Computed values

rev-vdW-DF2 on r2SCAN+rVV10 geometries run on a-SiO2, one triplet O2 molecule, at one cell's bottleneck, in a ring of 7 Si and 7 O atoms, centred 2.1 Å from the nearest atom of the undisturbed glass, closest contact O to O 2.59 Å (remark: not checked against measurements; a learned potential made the glass; the search can miss sites where the gas takes an electron or reacts) finished: barrier to permeation (highest point of the easiest path through the glass, relative to the free gas) = 0.60 eV, barrier to diffusion (highest point of the easiest path through the glass, relative to the lowest site) = 0.85 eV